Computed values

orthorhombic BaCu2Se2 was studied in r²SCAN, where its gap slope with pressure equals 41.6 meV/GPa, its calculated gap slope with log volume equals -2.62 eV, its calculated least direct gap slope with log volume equals -2.62 eV and its hydrostatic bulk modulus equals 63.0 GPa.